Na4 O3 Sn1 [P1, triclinic], neutral vacant Na site (site 4 of 4), 32-atom supercell, referenced to the pure elements
functional: DFT-LDA
defect formation energy: 2.4 eV

GaAl5Sb6 [Pm], neutral Ga-on-Al antisite (site 3 of 5), 24-atom cell, from the pure elements
functional: revTPSS
remark: doubtful: it includes the strain energy of another functional's geometry
defect formation energy: 0.0 eV

Ga2 N1 P1 [R3m, rhombohedral], neutral Li interstitial defect, 28-atom supercell, referenced to the pure elements
functional: PET-MAD-S 1.6 (machine-learned potential)
defect formation energy: 0.1 eV

Mg2ZnO3 [P-3m1], neutral Mg-on-Zn antisite, under +1.2% of biaxial strain in the (0001) plane ({111} on the underlying cubic axes), 24-atom cell, from the pure elements
functional: PBE+D3
remark: doubtful: it includes the strain energy of another functional's geometry
defect formation energy: -2.8 eV

ordered CdS<sub>0.5</sub>Se<sub>0.5</sub> [P3m1, trigonal], neutral vacant Se site, 36-atom supercell, referenced to the pure elements
functional: GGA-PBE
defect formation energy: 2.5 eV

MnP-type PdGe [Pnma], neutral B interstitial, 32-atom cell, Ge-rich
functional: MACE-MPA-0 (machine-learned potential)
defect formation energy: 2.0 eV

ordered Ga<sub>0.5</sub>Al<sub>0.5</sub>P<sub>0.5</sub>As<sub>0.5</sub> [Pmm2, orthorhombic], neutral antisite As on the P sublattice, 32-atom supercell, referenced to the pure elements
functional: r²SCAN
remark: doubtful: it includes the strain energy of another functional's geometry
defect formation energy: 0.2 eV

Hg2ZnTeS2 [Cm], neutral Zn interstitial, 30-atom cell, from the pure elements
functional: revPBE+D3(BJ)
remark: doubtful: it includes the strain energy of another functional's geometry
defect formation energy: 1.0 eV

ordered Mg<sub>0.5</sub>Zn<sub>0.5</sub>O [R-3m, rhombohedral], neutral vacant Mg site, 28-atom supercell, referenced to the pure elements
functional: PBE+D3(BJ)
defect formation energy: 7.9 eV

Hf1 Pd12 Th3 [P-3m1, trigonal], neutral vacant Th site (site 1 of 2), 32-atom supercell, referenced to the pure elements
functional: GGA-PBEsol
defect formation energy: 4.9 eV

Ti4CN3 [P4/mmm], neutral N vacancy (site 2 of 2), 32-atom cell, from the pure elements
functional: GGA-PBEsol
defect formation energy: 2.8 eV

Se [P3121], neutral Se vacancy, 27-atom cell, from the pure elements
functional: MACE-MPA-0+D3(BJ) (machine-learned potential)
remark: doubtful: it relaxed to a cell whose proportions differ from the given one's by over 8%
defect formation energy: 0.8 eV

Cd2 Hg1 Se1 Te2 [P3m1, trigonal], neutral vacant Se site, 24-atom supercell, referenced to the pure elements
functional: GGA-PBEsol
defect formation energy: 2.6 eV

Hf1 O4 Si1 [Cmmm, orthorhombic], neutral vacant Si site, 24-atom supercell, referenced to the pure elements
functional: MACE-MPA-0+D3(BJ) (machine-learned potential)
defect formation energy: 12.6 eV

WMoSe2Te2 [P3m1], neutral W vacancy (site 1 of 2), 36-atom cell, from the pure elements
functional: DFT-LDA
remark: doubtful: it includes the strain energy of another functional's geometry
defect formation energy: 3.5 eV

ordered In<sub>0.5</sub>Ga<sub>0.5</sub>P<sub>0.5</sub>As<sub>0.5</sub> [P3m1, trigonal], neutral antisite Ga on the As sublattice (next to 3 Ga and 1 In), 32-atom supercell, referenced to the pure elements
functional: GGA-PBEsol
remark: doubtful: it includes the strain energy of another functional's geometry
defect formation energy: 1.7 eV

ordered Sn<sub>0.25</sub>Si<sub>0.25</sub>Ge<sub>0.5</sub> [P1, triclinic], neutral antisite Si on the Ge sublattice (site 4 of 4), 32-atom supercell, referenced to the pure elements
functional: GGA-PBE
defect formation energy: 0.1 eV

Ag1 La1 Sb2 [P4/nmm, tetragonal], neutral vacant Sb site (4-fold site), 32-atom supercell, referenced to the pure elements
functional: PET-OMAD-S (machine-learned potential)
defect formation energy: 1.6 eV

C3 Nb1 Ta1 Ti1 [P3m1, trigonal], neutral N interstitial defect, 24-atom supercell, referenced to the pure elements
functional: PET-OMAD-S (machine-learned potential)
defect formation energy: 3.7 eV

N4 Nb1 Zr3 [Cmmm, orthorhombic], neutral vacant Zr site (site 1 of 2), 32-atom supercell, referenced to the pure elements
functional: GGA-PBEsol
defect formation energy: 3.0 eV

ordered Na<sub>0.5</sub>Li<sub>0.5</sub>AlO<sub>2</sub> [C2/m, monoclinic], neutral antisite Na on the Li sublattice, 32-atom supercell, referenced to the pure elements
functional: GGA-PBE
remark: doubtful: it includes the strain energy of another functional's geometry
defect formation energy: 1.0 eV

ordered In<sub>0.5</sub>Ga<sub>0.5</sub>As [P3m1, trigonal], neutral vacant As site (site 3 of 6), 48-atom supercell, referenced to the pure elements
functional: revPBE+D3(BJ)
remark: doubtful: it includes the strain energy of another functional's geometry
defect formation energy: 2.6 eV

Hf1 O8 Si2 Sn1 [Cmm2, orthorhombic], neutral H interstitial defect, 24-atom supercell, referenced to the pure elements
functional: MACE-MPA-0 (machine-learned potential)
defect formation energy: 0.0 eV

Ge2Si5 [Imm2], neutral Cu interstitial, 28-atom cell, Si-rich
functional: SCAN
remark: doubtful: it includes the strain energy of another functional's geometry
defect formation energy: 1.5 eV